First-principles data

Compound	Symmetry	System	Method	Density of electronic states g(E) within roughly 0.4 eV on either side of the Fermi level [states/eV per atom]
AlGeNi2Si2	P2_1, no. 4	-	DFT (LDA)	0.227
AlCaGa2InIr	Pmma, no. 51	-	r2SCAN+rVV10	0.246
As4S3SiY8	R-3m, no. 166	-	DFT-PBEsol	0.243
CSSc2	P6_3/mmc, no. 194	Sb(S) defect, site fraction 1/8	DFT (LDA)	0.157
ordered Ta0.75Nb0.25C	Fmm2, no. 42	-	DFT-HSE06	0.616
N4Ti3V	Cmmm, no. 65	Mo(V) defect, site fraction 1/4	vdW-DF2	0.508
CoRhZr4	I422, no. 97	H(i)^0 defect, simulation box of 24 atoms	SOGGA	1.151
Cr3IrV4	P4/mmm, no. 123	Zr(V) defect, site fraction 1/16	DFT (LDA)	0.666
La2PdZn	P2_1/m, no. 11	Al(Zn) defect, site fraction 1/8	optB88-vdW	0.972
Ba6AgN	R-3	neutral N vacancy, 32-atom cell	DFT-PBEsol	1.199
Mo3N5Nb2	P-6m2, no. 187	Vac(Mo)^0 defect (site 2 of 2), simulation box of 40 atoms	DFT-r2SCAN	0.394
Fe2Ti3Zn	P4/mmm, no. 123	-	DFT-PBEsol	0.656
Co5Te6	R-3, no. 148	-	SG4	0.830
Y7Ir2Te2	Imm2	-	DFT-PBEsol	0.808
Cl2GeY2	-	Cl(Ge)^0 defect in a sheet, simulation box of 45 atoms	DFT-PBEsol	0.231
Al4AsGa2N5	Cm, no. 8	Al(Ga)^0 defect (next to 4 N), simulation box of 24 atoms	DFT-r2SCAN	0.030